Within HSE06 ΔSCF on r2SCAN+rVV10 geometries, a C atom (bonded to H, N and C; one of 2 alike) of intact adsorbed pyridine on hydroxylated hexagonal La2O3(0001), with 10.0 OH per nm² (coverage 0.83 per nm²) (remark: not checked against measurements; one of several forms of this termination; the surface is metastable, as it has a lower form; a little less sure, as it converged slowly) is found to have a C 1s chemical shift relative to C bonded to H, N and another C in gas-phase pyridine of -1.05 eV.
Within HSE06 ΔSCF, a C atom (bonded to 1 H at 1.11 Å and 3 Si at 1.86 to 1.90 Å; bonded to the added H; 1.1 Å into the 4H-SiC from the interface at the C face (000-1) of 4H-SiC) at interstitial H (charge 0; spin moment 1 μB; 2.1 Å into the 4H-SiC from the interface at the C face (000-1) of 4H-SiC) in a stack of nitrided SiO2 on the (0001) and (000-1) faces of 4H-SiC (remark: atoms' shifts narrowly missed their lab check; one small model of the interface; the mean of any spin-split line) is found to have a ΔBE(C 1s) vs. the interior average of defect-free 4H-SiC of 0.27 eV.
A C atom (in C4H10N; bonded to N and 3 C) of the adsorbed product of the step SiH2(NHtBu)2 → SiH2(NHtBu)* + NHtBu* on clean TiN(100) (coverage 0.86 × 10¹⁴ cm⁻²) was studied in r2SCAN ΔSCF on r2SCAN+rVV10 geometries (remark: not checked against measurements; the program warned about the relaxation's electronic state; the product may have lower forms; the hole is probably overscreened in this small cell), where its core-level C 1s binding-energy shift (relative to C bonded to N and 3 C in gaseous SiH2(NHtBu)2, after adding the adsorbate-free surface's work function) equals -1.70 eV and its final-state (screening) part of the C 1s shift (relative to C bonded to N and 3 C in gaseous SiH2(NHtBu)2, after adding the adsorbate-free surface's work function) equals -1.68 eV.
Within HSE06 ΔSCF on r2SCAN+rVV10 geometries, a C atom (bonded to 3 H and C; one of 5 alike) of intact adsorbed Ta(OEt)5 on hydroxylated α-Al2O3(0001) surface with 15.3 bridging OH groups per nm² (coverage 0.73 × 10¹⁴ cm⁻²) (remark: not checked against measurements) is found to have a core-level C 1s binding-energy shift (relative to C bonded to 3 H and C in gaseous Ta(OEt)5) of -0.90 eV.
Within PBEsol ΔSCF on r2SCAN+rVV10 geometries, a C atom (bonded to 2 H, O and C; C-O 1.47 Å, C-C 1.50 Å; one of 3 alike) of intact adsorbed Si(OEt)4 on fluorinated monoclinic HfO2(-111), with 18.3 F per nm² (coverage 0.76 per nm²) (remark: not checked against measurements; the surface is metastable, as it has a lower form; a bond of the surface opens) is found to have a ΔE_B C 1s (ref. C bonded to 2 H, O and C in gaseous TEOS) of 1.38 eV.
A C atom (in C3H8Si; bonded to 3 H and Si; one of 2 alike) of the adsorbed product of the step O-SiMe3* + H → O-SiMe2(CH2)* + H2 (earlier: SiMe3(NMe2) binds at O-H and loses NMe2 as HNMe2) on OH-terminated α-cristobalite SiO2(101) bearing 4.9 single Si–OH groups per square nanometer (coverage 0.61 × 10¹⁴ cm⁻²) was studied in HSE06 ΔSCF on r2SCAN+rVV10 geometries (remark: not checked against measurements; the product may have lower forms), where its C 1s core-level shift (CLS) from the C site with 3 H and one Si as nearest neighbors in an isolated DMATMS molecule equals 0.07 eV.
Within PBEsol ΔSCF on r2SCAN+rVV10 geometries, a C atom (bonded to 3 H and C; one of 3 alike) of intact adsorbed tBuOH on bare Ir(111) surface (coverage 0.98 × 10¹⁴ cm⁻²) (remark: not checked against measurements) is found to have a core-level C 1s binding-energy shift (relative to C bonded to 3 H and C in gaseous tBuOH, after adding the adsorbate-free surface's work function) of -0.66 eV.
A C atom (in C2H5Zn; bonded to 3 H and C) of reacted ZnEt2 (split into C2H5Zn (on Ta) and C2H5 (on Ta)) on bare Ta(110) surface (coverage 0.81 × 10¹⁴ cm⁻²) was studied in RPBE ΔSCF on r2SCAN+rVV10 geometries (remark: not checked against measurements; other products may be lower; a charge-transfer final state, so the main line may lie higher), where its C 1s CLS (reference: C bonded to 3 H and C in gas-phase Et2Zn, work function φ of the adsorbate-free surface added) equals -1.24 eV.
Within r2SCAN ΔSCF on r2SCAN+rVV10 geometries, a C atom (bonded to H, 2 C and Mg; one of 5 alike) of adsorbed MgCp2 (with a ligand detached from its metal) on clean NiAl(110) (coverage 1.08 × 10¹⁴ cm⁻²) (remark: not checked against measurements; partly dissociated, with a bond stretched by over 18%) is found to have a core-level C 1s binding-energy shift (relative to C bonded to H, 2 C and Mg in gaseous MgCp2, after adding the adsorbate-free surface's work function) of -0.94 eV, an initial-state part of the C 1s shift (relative to C bonded to H, 2 C and Mg in gaseous MgCp2, after adding the adsorbate-free surface's work function) of 0.77 eV and a final-state (screening) part of the C 1s shift (relative to C bonded to H, 2 C and Mg in gaseous MgCp2, after adding the adsorbate-free surface's work function) of -1.71 eV.
Within HSE06 ΔSCF on r2SCAN+rVV10 geometries, a C atom (in C5HF6O2, which has no bond to the surface; bonded to O and 2 C; one of 2 alike) of reacted hexafluoroacetylacetone (enol) (split into C5HF6O2 (with no bond to the surface) and H (on N)) on AlN(0001) with three NH2 and one NH3 per four outermost Al atoms, one on each (coverage 1.00 × 10¹⁴ cm⁻²) (remark: not checked against measurements; the slab has an unscreened polarization field; other products may be lower) is found to have a core-level C 1s binding-energy shift (relative to C bonded to O and 2 C in gaseous Hhfac, a mean over 2 such atoms) of -3.47 eV.
A C atom (bonded to 2 C; one of 2 alike) of gaseous 2-butyne (gas phase, single molecule) was studied in CCSD(T) with a fixed core hole on r2SCAN+rVV10 geometries, where its C 1s binding energy shift relative to C bonded to 4 H in gas-phase CH4 equals -0.66 eV.
A C atom (in C5H14NOSn; bonded to 3 H and N; one of 2 alike) of the adsorbed product of the step O-Sn(iPr)(NMe2)2* + H2O → O-Sn(iPr)(NMe2)(OH)* + HNMe2 (earlier: Sn(iPr)(NMe2)3 binds at O-H and loses NMe2 as HNMe2) on OH-terminated amorphous InGaZnO4 (6.9 OH nm⁻²) (coverage 0.86 × 10¹⁴ cm⁻²) was studied in PBEsol ΔSCF on r2SCAN+rVV10 geometries (remark: not checked against measurements; one small patch, and a learned potential made the glass; the surface is metastable, as it has a lower form; the product may have lower forms), where its core-level C 1s binding-energy shift (relative to C bonded to 3 H and N in gaseous Sn(iPr)(NMe2)3) equals -0.42 eV.
Within RPBE ΔSCF on r2SCAN+rVV10 geometries, a C atom (bonded to 3 H and C; 2.9 Å above the adsorbate-free surface's top heavy atom; one of 2 alike) of intact adsorbed SiH2(NEt2)2 on clean (010) face of orthorhombic NiSi (Pnma, shortest axis b) (coverage 0.44 × 10¹⁴ cm⁻²) (remark: not checked against measurements; the thin slab distorts; the surface is metastable, as it has a lower form) is found to have a core-level C 1s binding-energy shift (relative to C bonded to 3 H and C in gaseous SiH2(NEt2)2, after adding the adsorbate-free surface's work function) of -0.65 eV.
A C atom (in C8H13Pt; bonded to H, 2 C and Pt) of reacted Pt(MeCp)Me3 (split into C8H13Pt (on Ge and Si) and CH3 (on Si)) on adsorbate-free (100) surface of Si0.5Ge0.5 with p(2×2)-ordered tilted dimers (coverage 0.82 × 10¹⁴ cm⁻²) was studied in r2SCAN ΔSCF on r2SCAN+rVV10 geometries (remark: not checked against measurements; one random arrangement of the alloy; other products may be lower; less sure, as electrons probably drifted into a level that the hole pulls down), where its core-level C 1s binding-energy shift (relative to C bonded to H, 2 C and Pt in gaseous Pt(MeCp)Me3, C-C 1.43 Å, C-Pt 2.33 Å) equals -0.71 eV and its final-state (screening) part of the C 1s shift (relative to C bonded to H, 2 C and Pt in gaseous Pt(MeCp)Me3, C-C 1.43 Å, C-Pt 2.33 Å) equals -1.69 eV.
A C atom (bonded to 3 H and C) of intact adsorbed EtSH on hydroxylated wz-ZnO(0001) (5.6 μ-OH nm⁻²) (coverage 0.92 × 10¹⁴ cm⁻²) was studied in HSE06 ΔSCF on r2SCAN+rVV10 geometries (remark: not checked against measurements; the slab has an unscreened polarization field; at best metastable, as a reacted form is lower; a bond of the surface opens), where its C 1s core-electron binding energy shift (ΔCEBE) from C bonded to 3 H and C in an isolated EtSH molecule equals -1.92 eV.
Within RPBE ΔSCF on r2SCAN+rVV10 geometries, a C atom (bonded to 3 H and Ga) of intact adsorbed GaMe3 on bare W(110) surface (coverage 0.88 × 10¹⁴ cm⁻²) (remark: not checked against measurements; at best metastable, as a reacted form is lower) is found to have a ΔBE(C 1s) vs. C bonded to 3 H and Ga in GaMe3(g) (adsorbate-free surface work function added) of -1.46 eV.
A C atom (in C12H29N3Ta; bonded to 2 H, N and C; one of 4 alike) of the adsorbed product of the step O-H* + Ta(NtBu)(NEt2)3 → O-Ta(NtBu)(NEt2)2* + HNEt2 on hydroxylated (001) surface of monoclinic ZrO2 with 7.5 bridging OH groups per nm² (coverage 0.93 × 10¹⁴ cm⁻²) was studied in HSE06 ΔSCF on r2SCAN+rVV10 geometries (remark: not checked against measurements; the product may have lower forms), where its core-level C 1s binding-energy shift (relative to C bonded to 2 H, N and C in gaseous Ta(NtBu)(NEt2)3, a mean over 6 such atoms) equals -0.63 eV.
A C atom (in C7H9; bonded to H and 2 C, and to Ru of the surface; one of 4 alike) of the adsorbed product of the step Ru(EtCp)2 → Ru(EtCp)* + EtCp* on bare Ru(0001) surface (coverage 0.99 × 10¹⁴ cm⁻²) was studied in r2SCAN ΔSCF on r2SCAN+rVV10 geometries (remark: not checked against measurements; the product may have lower forms), where its core-level C 1s binding-energy shift (relative to C bonded to H, 2 C and Ru in gaseous Ru(EtCp)2, the lower in binding energy of 2 such, after adding the adsorbate-free surface's work function) equals -0.70 eV, its initial-state part of the C 1s shift (relative to C bonded to H, 2 C and Ru in gaseous Ru(EtCp)2, the lower in binding energy of 2 such, after adding the adsorbate-free surface's work function) equals 1.59 eV and its final-state (screening) part of the C 1s shift (relative to C bonded to H, 2 C and Ru in gaseous Ru(EtCp)2, the lower in binding energy of 2 such, after adding the adsorbate-free surface's work function) equals -2.29 eV.
Within HSE06 ΔSCF on r2SCAN+rVV10 geometries, a C atom (in C2H2F3O2; bonded to 3 F and C) of reacted CF3COOH (turned into C2H2F3O2 (with H from the slab, on Si)) on Si(111) surface with each outermost Si atom capped by one H atom (coverage 0.87 × 10¹⁴ cm⁻²) (remark: not checked against measurements; other products may be lower) is found to have a chemical shift ΔE_b of the carbon 1s binding energy relative to carbon bonded to 3 fluorine atoms and to carbon in CF3COOH vapour of -2.14 eV.
A C atom (bonded to O and Co, and to Cu of the surface; one of 2 alike) of intact adsorbed Co(CO)3(NO) on bare Cu(111) surface (coverage 1.14 × 10¹⁴ cm⁻²) was studied in r2SCAN ΔSCF on r2SCAN+rVV10 geometries (remark: not checked against measurements), where its C 1s BE shift (adsorbate-free surface WF added, ref. C bound to O and Co in Co(CO)3(NO) gas) equals -2.91 eV, its initial-state part of the C 1s shift (relative to C bonded to O and Co in gaseous Co(CO)3(NO), after adding the adsorbate-free surface's work function) equals -0.03 eV and its final-state (screening) part of the C 1s shift (relative to C bonded to O and Co in gaseous Co(CO)3(NO), after adding the adsorbate-free surface's work function) equals -2.88 eV.
Within r2SCAN ΔSCF on r2SCAN+rVV10 geometries, a C atom (bonded to 3 H and N; one of 2 alike) of intact adsorbed SiMe3(NMe2) on bare bixbyite In2O3(111) (coverage 0.56 per nm²) (remark: not checked against measurements) is found to have a C 1s core-level shift (CLS) from the C site with 3 H and one N as nearest neighbors in an isolated DMATMS molecule of 0.28 eV, an initial-state contribution to the C 1s core-level shift relative to C bonded to 3 H and N in gas-phase SiMe3(NMe2) of 1.59 eV and a final-state component of the C 1s CLS vs C bonded to 3 H and N in Me3SiNMe2(g) of -1.31 eV.
A C atom (in C6H18HfN3; bonded to 3 H and N; C-N 1.47 Å; one of 5 alike) of the adsorbed product of the step Hf(NMe2)4 → Hf(NMe2)3* + NMe2* on bare Rh(111) surface (coverage 1.01 × 10¹⁴ cm⁻²) was studied in r2SCAN ΔSCF on r2SCAN+rVV10 geometries (remark: not checked against measurements; the product may have lower forms), where its core-level C 1s binding-energy shift (relative to C bonded to 3 H and N in gaseous Hf(NMe2)4, a mean over 8 such atoms, after adding the adsorbate-free surface's work function) equals -0.40 eV, its initial-state part of the C 1s shift (relative to C bonded to 3 H and N in gaseous Hf(NMe2)4, a mean over 8 such atoms, after adding the adsorbate-free surface's work function) equals 1.98 eV and its final-state (screening) part of the C 1s shift (relative to C bonded to 3 H and N in gaseous Hf(NMe2)4, a mean over 8 such atoms, after adding the adsorbate-free surface's work function) equals -2.38 eV.
Within PBEsol ΔSCF on r2SCAN+rVV10 geometries, a C atom (in a molecule with no bond to the surface; bonded to H and 2 C; one of 4 alike) of intact adsorbed benzotriazole on (0001)-oriented β-Si3N4 with surface concentrations of 6.0 × 10¹⁴ NH2/cm² and 6.0 × 10¹⁴ NH/cm² (coverage 0.67 × 10¹⁴ cm⁻²) (remark: not checked against measurements) is found to have a core-level C 1s binding-energy shift (relative to C bonded to H and 2 C in gaseous benzotriazole, a mean over 4 such atoms) of -1.55 eV.
A F interstitial next to the Si vacancy (F_i–V_Si) in 4H-silicon carbide (4H polytype, charge -3, on the Si site with 4 C at 1.88 to 1.89 Å, atom: C with 3 Si at 1.76 to 1.77 Å, 2.5 Å from the defect) was studied in PBEsol ΔSCF on r2SCAN geometries (remark: such values missed their lab check), where its C 1s core-level shift relative to the same site in the perfect crystal equals -2.98 eV and its ΔE_B(C 1s) relative to the perfect-crystal C site average equals -3.01 eV.